compound	space group	case	functional	remark	result
V_P + F near the Al2O3/InP(001) interface with In termination	-	2.0 Å into the InP from interface 1, the upper cation-terminated (001) face of InP against Al2O3	r²SCAN	one site in one model; one charge is only metastable; includes a wider rearrangement of the stack; the same calculation in HSE06 missed its lab check	thermodynamic charge transition level ε(-1/-2) referenced to the InP valence band maximum 1.48 eV
gaseous RuF3Cl	-	name: chlorotrifluororuthenium	binary-encounter-Bethe (BEB) theory on G0W0 levels//ωB97X-D3(BJ)	not checked against measurements; a ground state's spin is unsure	total cross section for ionization by electron impact at 200 eV 9.86 Å²; total cross section for ionization by electron impact at 500 eV 6.30 Å²; total cross section for ionization by electron impact at 1000 eV 3.95 Å²
gas-phase dissociative ionization e⁻ + BMe2(OPh) → BMe2 + OPh⁺ + 2 e⁻	-	-	PBE0-D3(BJ)//ωB97X-D3(BJ)	not checked against measurements	Eth (thermochemical, 0 K) 13.57 eV
alpha-Al2O3	-	Tc_Al defect, net spin 1 μB at charge -1 and 0 μB at charge -2	HSE06 + one-dimensional multiphonon theory	a lower electronic state was found; such values missed their lab check badly, and real capture can be far faster	direct non-radiative multiphonon capture cross-section for electrons at 300 K, defect initially in charge state -1 3.1e-18 cm²; direct non-radiative multiphonon capture cross-section for electrons at 150 K, defect initially in charge state -1 8.5e-19 cm²; direct non-radiative multiphonon capture cross-section for electrons at 450 K, defect initially in charge state -1 5e-18 cm²; direct multiphonon rate coefficient for electron capture at T = 300 K into the defect with initial charge q = -1 5.8e-11 cm³/s; activation energy of the electron capture cross-section near 300 K, charge state -1 0.04 eV
gaseous YH2	-	name: yttrium dihydride	binary-encounter-Bethe (BEB) theory on G0W0 levels//ωB97X-D3(BJ)	not checked against measurements	total cross section for ionization by electron impact at 8 eV 0.544 Å²; total cross section for ionization by electron impact at 10 eV 1.23 Å²; total cross section for ionization by electron impact at 12 eV 2.46 Å²; total cross section for ionization by electron impact at 15 eV 3.99 Å²; total cross section for ionization by electron impact at 20 eV 5.61 Å²; total cross section for ionization by electron impact at 30 eV 6.95 Å²
(100) surface of Si0.5Ge0.5, reconstructed p(2×2) with buckled dimers and initially bare, after adsorbing 9.8 O per square nanometre	-	removal of one surface atom as Ge(g), 1.23 nm² cell	r²SCAN+rVV10	not checked against measurements; a rebuilt layer, which a real surface needn't reach; an upper bound; one random arrangement of the alloy	lowest removal energy found among the sites, with any ligands supplied by the surface 6.48 eV
gas-phase reaction Mo(cyclo[CH2CHCHCHCHCHCH])(CO)2 + Si(CH3)(OSiH3)3 → Mo(cyclo[CH2CHCHCHCHCHCH])(Si(OSiH3)3)(CH3)(CO)2	-	second reactant: a molecular model of a methyl; surface modeled: a low-k organosilicate	ωB97X-D3(BJ)	the path may end in a higher isomer of the product	298 K reaction entropy at 1 bar -204.6 J/(mol K); reaction zero-point energy change ΔE_ZPE 6.0 kJ mol⁻¹
adsorbate-free W(110)	-	surface W atom (bonded to 10 W, and to P of the adsorbate; level with the adsorbate-free surface's top heavy atom; one of 3 alike) beside reacted PCl3 (split into P (on W) and 3 × Cl (on W)), coverage 0.88 per nm²	RPBE ΔSCF on r²SCAN+rVV10 geometries	its lab check passed, but had no case like this; other products may be lower	W 4f7/2 binding energy (referenced to the Fermi level, calibrated to one measured line) 31.22 eV; EB(W 4f7/2) − EB(substrate W 4f7/2) -0.17 eV
Si0.75Ge0.25(001)/SiO2 heterostructure with the Si0.75Ge0.25 epitaxially strained to Si	-	Si atom (bonded to 3 Si at 2.34 to 2.44 Å; 2.1 Å from the defect's centre; 4.9 Å into the Si0.75Ge0.25 from the interface) at a Ge vacancy (charge -2; 6.3 Å into the Si0.75Ge0.25 from the interface) in a stack	PBEsol ΔSCF on HSE06 geometries	atoms' shifts narrowly missed their lab check; one small model of the interface; the alloy is an ordered stand-in; the frozen core made Si's shifts 12% too large in test molecules; not converged with the cell's size	Si 2p core-level shift relative to the mean binding energy inside defect-free Si0.75Ge0.25 -0.94 eV; initial-state part of ΔEB(Si 2p) w.r.t. the mean EB of interior sites in Si0.75Ge0.25 with the defect absent -0.72 eV
As vacancy close to the interface between Al2O3 and the As-terminated In0.5Ga0.5As(001) surface	-	6.8 Å into the In0.5Ga0.5As from interface 1, the upper As-terminated (001) face of In0.5Ga0.5As against Al2O3, at a site bonded to 2 Ga + 2 In	HSE	one site in one model; one charge is only metastable; this method missed its lab check	optical (vertical) defect level for charge 0 → +1, referenced to the valence band edge of In0.5Ga0.5As 0.30 eV; E(q = +1, geometry of q = 0) − E(q = +1, relaxed geometry) 0.46 eV; mass-weighted distortion ΔQ (+1/0) 5.9 amu^½ Å
the gas-phase protolysis NbF5 + CH3SH → Nb(CH3S)F4 + HF	-	-	CCSD(T)//ωB97X-D3(BJ)	the same calculation in ωB97M-V missed its lab check on activation energies; the saddle lies below the separated products; its basis overbinds saddles with such heavy atoms, so the barrier is probably too low	298 K activation enthalpy for the singlet channel measured from the separated-reactant asymptote 31.7 kJ mol⁻¹
amorphous multicomponent oxide with In, Ga and Zn cations in a mole ratio of 3:1:1	-	In atom (bonded to 6 O; to 5 O without the defect; 3.85 Å from the defect) at interstitial H (charge +1; as a hydroxyl; nearest metals In at 2.3 Å, In at 2.6 Å, In at 2.7 Å, In at 2.9 Å and In at 3.3 Å)	HSE06 on r²SCAN geometries	such values missed their lab check, which had only other elements; a learned potential made the glass; includes a lasting rearrangement of the glass	C_Q (e²qQ/h) of ¹¹⁵In -208 MHz
Mo3Al	Pm-3n	vacancy-mediated Sb diffusion, starting from Sb on Mo's site and a vacancy of Mo, whose lowest pair has Sb moved to Al's site	RPBE on r²SCAN geometries	the same calculation in r2SCAN missed its lab check; an upper bound	extrinsic diffusion activation energy (fixed vacancy concentration) 1.86 eV
zinc-blende GaAs	F-43m	Ga on As's site next to Zn on Ga's site, in its lowest form at each charge	r²SCAN	the spin is unsure	lowest principal elastic dipole moment at charge +1 and EF = Ev (positive sign: defect expands the lattice) -0.3 eV; intermediate principal value of the force dipole tensor (elastic dipole, positive for dilation of the crystal) in the +1 charge state, EF at the valence band top 4.8 eV; largest principal value of the elastic dipole tensor in charge state +1 with the Fermi level at the VBM (positive for lattice expansion) 4.8 eV
the gas-phase protolysis RuOF4 + CH3OH → RuO(CH3O)F3 + HF	-	-	ωB97X-D3(BJ)	-	entropy of the singlet transition state relative to the separated reactants at 298 K and 1 bar -164.3 J/(mol K); ZPE contribution to ΔH‡ relative to the separated reactants on the singlet surface -3.3 kJ mol⁻¹
monoclinic ZrO2	P21/c	Ge on Zr's site next to Ti on Zr's site, charge +1, spin 1/2, about C1 symmetry, nucleus: Zr with 7 O at 2.02 to 2.32 Å, 2.23 Å from the atom with the most spin	DD-PBE0 on HSE06 geometries	a lower, rearranged state exists; the isotropic part is numerically unsure by about 3 MHz; the isotropic part lacks core polarization	isotropic component of the ⁹¹Zr hyperfine tensor 6.62 MHz
subsurface interstitial N under the Cu(110) surface	-	1.8 N atoms/nm², most stable site up to 2.15 Å deep	rev-vdW-DF2	this method missed its lab check on pure metals; a host atom moved far off its site	absorption energy of N relative to NH3(g) − 3/2 H2(g) (negative = exothermic) 2.38 eV; E_rel with respect to N_ads 0.61 eV
Ge(100)-(2×1), with one H on each dimer atom	-	etch step (*Ge)2(*GeH)GeCl + HCl(g) → (*Ge)(*GeH)GeCl2 + *GeH (HCl breaking the Ge-Ge back bond), 1.28 nm² cell	transition-state theory on r²SCAN+rVV10	this method missed its lab check on barriers	common logarithm of the rate in s⁻¹ per empty site for crossing the barrier from the gas at 1 Torr and 25 °C -17.3; common logarithm of the rate in s⁻¹ per empty site for crossing the barrier from the gas at 1 Torr and 250 °C -8.6; common logarithm of the rate in s⁻¹ per empty site for crossing the barrier from the gas at 1 Torr and 600 °C -3.9; log10(k/s⁻¹) for barrier crossing from the adsorbed state at 25 °C -12.4; log10(k/s⁻¹) for barrier crossing from the adsorbed state at 250 °C -1.8; log10(k/s⁻¹) for barrier crossing from the adsorbed state at 600 °C 3.8
SiH3N(CH3)2 adsorbed on Si-terminated MnP-type RhSi(011) (axes b < a < c) precovered with 10.1 F per nm²	-	1.58 nm² cell	rev-vdW-DF2	the surface itself rearranges; the layer rearranges into a lower form than its reference; it may split as it lands; the layer has a lower arrangement that the search missed; may include a further rebuilding of the surface	shortest adsorbate-to-substrate H–Rh bond distance 1.83 Å; adsorbate C–N bond length 1.46 Å; adsorbate N–Si bond length 1.70 Å; longest Si–H bond in the adsorbed species 1.65 Å
the reaction MoOCl4* → MoOCl3* + Cl* on Mo(110) precovered with 14.3 Al per nm²	-	1.12 nm² cell	rev-vdW-DF2	this method missed its lab check on clean surfaces' barriers; it may split as it lands	ETS − EIS, with the adsorbed reactant as initial state 0.16 eV
PtAl2	Fm-3m	fluorite-type structure, under a constant hydrostatic pressure of 8 GPa, in tension along [111], other stresses relaxed, stress and strain counted from the hydrostatic state	r²SCAN	past the first instability in r2SCAN	Pt-Al bond length (most elongated bond of this type) under a tensile strain of 10% 2.639 Å; Pt-Al bond length (most elongated bond of this type) under a tensile strain of 12.5% 2.676 Å; Pt-Al bond length (most elongated bond of this type) under a tensile strain of 15% 2.721 Å; Pt-Al bond length (most elongated bond of this type) under a tensile strain of 17.5% 2.771 Å; Pt-Al bond length (most elongated bond of this type) under a tensile strain of 18.8% 2.795 Å; Pt-Al bond length (most elongated bond of this type) under a tensile strain of 20% 2.820 Å
amorphous multicomponent oxide with In, Ga and Zn cations in a mole ratio of 1:2:1	-	O atom (bonded to 2 In and 2 Ga; 3.93 Å from the defect) at interstitial H (charge -1; as a hydroxyl; nearest metals Zn at 2.3 Å, Ga at 2.6 Å, In at 2.7 Å, In at 2.7 Å and In at 2.8 Å)	HSE06 on r²SCAN geometries	such values missed their lab check; a learned potential made the glass; metals trap two of the electrons, and in HSE06 such forms are almost never as stable as charge +1; includes a lasting rearrangement of the glass	¹⁷O quadrupolar coupling constant C_Q 3.91 MHz
bare Ir(111) substrate	-	ordered monolayer of the alkyne C20H38 (R-C≡CH → RCC* + ½ H2, R = octadecyl), 4.49 molecules per nm², 2 per cell	rev-vdW-DF2	-	number of gauche defects in the chains 0 per cell; average number of molecule–surface bonds 4.5 per molecule; avg. bond length, adsorbate C to substrate Ir 2.12 Å
H-covered AlN(0001)	-	reaction B(C2H5)3(g) + H* → B(C2H5)2* + C2H6(g) (exchange with a surface group; the molecule's C atom bonds to the surface group's H atom, and the rest of the molecule stays on the surface) at a surface Al atom, H on three top atoms in four, 1.00 nm² cell	r²SCAN+rVV10	its k-points omit Γ, so the gap may be too wide	pre-reaction HOMO level of the slab relative to E_vac -8.14 eV; E_LUMO of the slab vs. vacuum (before the step) -4.11 eV; energy of the slab's highest occupied state with respect to vacuum after reaction and desorption of any gaseous byproduct -6.11 eV